DFT results

When Ga incorporated on the In sublattice in Ti2In (Cmcm) (1/12 substitution) is calculated with r²SCAN, the energy of substitution is -0.41 eV.
We ran LDA on Li substituting for Nb in Mg3Nb6O11 (P-3m1) (1 in 12) (remark: doubtful: it includes the strain energy of another functional's geometry) and found that its energy of substitution is 1.05 eV.